formula; space group; theory; volume [A^3/atom]
AgCuNi2Co2Al2; Cmmm; MACE-MPA-0 (machine-learned potential); 12